DFT results

1. ordered Sc$_{0.5}$Ga$_{0.5}$N in #1: TM energy of mixing from GaN and ScN in the F-43m structure 71.69 meV/atom